Calculated properties

rutile-type TaO<sub>2</sub> by HSE -> density 10.09 g/cm³; vs measured: density = 10 g/cm³ (tetragonal, 298 K)
VTc in Pm-3m by r²SCAN -> density 9.10 g/cm³, energy above competing phases -96 meV/atom, cohesive energy 5.92 eV/atom, states at Fermi level 0.32 per eV per atom
tetragonal Nb<sub>2</sub>GeH<sub>2</sub> in I4/mmm by GGA-PBE -> density 7.58 g/cm³, energy above competing phases 95 meV/atom, cohesive energy 4.67 eV/atom, states at Fermi level 0.56 per eV per atom
LaSiAsO6 in P312 by r²SCAN -> density 5.34 g/cm³, energy above competing phases 97 meV/atom, cohesive energy 5.82 eV/atom
orthorhombic SnOF<sub>2</sub> in Pnma by r2SCAN+rVV10 -> density 5.20 g/cm³, energy above competing phases 68 meV/atom, cohesive energy 4.36 eV/atom; vs measured: SnOF2 (cubic): density = 4.77 g/cm³
monoclinic LiSi<sub>6</sub>As<sub>3</sub> in Cc by r²SCAN -> density 3.19 g/cm³, energy above competing phases 38 meV/atom, cohesive energy 3.97 eV/atom
PbLaAlS4 in P21 by r²SCAN -> density 4.50 g/cm³, cohesive energy 4.71 eV/atom
orthorhombic HfTi<sub>2</sub>N<sub>3</sub> in Immm by r²SCAN -> density 8.51 g/cm³, energy above competing phases 32 meV/atom, cohesive energy 6.92 eV/atom, states at Fermi level 0.40 per eV per atom
hexagonal LuCdIn in P-62m by r²SCAN -> density 9.36 g/cm³, energy above competing phases -16 meV/atom, cohesive energy 3.01 eV/atom, states at Fermi level 0.13 per eV per atom
parkerite-type Pd<sub>3</sub>Bi<sub>2</sub>Se<sub>2</sub> by r2SCAN+rVV10 -> density 9.76 g/cm³, energy above competing phases 5 meV/atom, cohesive energy 3.79 eV/atom, states at Fermi level 0.28 per eV per atom
orthorhombic Li<sub>3</sub>Au<sub>2</sub>I<sub>5</sub> in C222 by r2SCAN+rVV10 -> density 5.20 g/cm³, energy above competing phases 57 meV/atom, cohesive energy 2.76 eV/atom
monoclinic La<sub>4</sub>Ac<sub>2</sub>B<sub>2</sub>N<sub>7</sub> in C2/m by LDA -> density 8.04 g/cm³, states at Fermi level 0.09 per eV per atom
cubic ThPd<sub>4</sub>Ge<sub>12</sub> in Im-3 by r²SCAN -> density 7.93 g/cm³, cohesive energy 4.30 eV/atom, states at Fermi level 0.369 per eV per atom
orthorhombic SrPtZn in Pnma by r2SCAN+rVV10 -> density 9.01 g/cm³, energy above competing phases -26 meV/atom, cohesive energy 4.00 eV/atom, states at Fermi level 0.30 per eV per atom
monoclinic NaGaGe<sub>2</sub>O<sub>6</sub> in C2/c by r²SCAN -> density 4.87 g/cm³, energy above competing phases -6 meV/atom, cohesive energy 4.82 eV/atom
HoPd2Ge2 in I4/mmm by r²SCAN -> density 9.63 g/cm³, energy above competing phases -5 meV/atom, states at Fermi level 0.47 per eV per atom